First-principles data

## CsGeSbCl$_{6}$ (R3)
r²SCAN+rVV10 results
formation energy from the elements: -1.33 eV atom⁻¹